r2SCAN ΔSCF gives a S substitutional on O next to a S substitutional on O (S_O–S_O) in low quartz (SiO2) (charge +2, atom: S with 1 S at 2.13 Å and 2 Si at 2.21 to 2.32 Å, part of the defect) (remark: such values missed their lab check, which had only other elements) an initial-state part of the S 2p shift (relative to S on O's site at charge 0) of 4.78 eV.